gas-phase reaction SiMe3(OEt) + HF → SiMe3F + EtOH by transition-state theory on ωB97M(2)//PBE0-D3(BJ) (remark: not checked against measurements; the barrier from the reactants' complex may be much higher) => log10 of the rate per molecule in s⁻¹ under 100 Pa of the co-reactant (200 °C) -5.8, log10 of the rate per molecule in s⁻¹ under 100 Pa of the co-reactant (300 °C) -4.4, log10 of the rate per molecule in s⁻¹ under 100 Pa of the co-reactant (400 °C) -3.4
the gas-phase reaction SiH(NMe2)3 + HF → SiHF(NMe2)2 + HNMe2 by transition-state theory on r2SCAN-D4//PBE0-D3(BJ) (remark: not checked against measurements; the barrier from the reactants' complex may be much higher) => log10 of the rate per molecule in s⁻¹ under 100 Pa of the co-reactant (200 °C) 2.8, log10 of the rate per molecule in s⁻¹ under 100 Pa of the co-reactant (300 °C) 2.7, log10 of the rate per molecule in s⁻¹ under 100 Pa of the co-reactant (400 °C) 2.6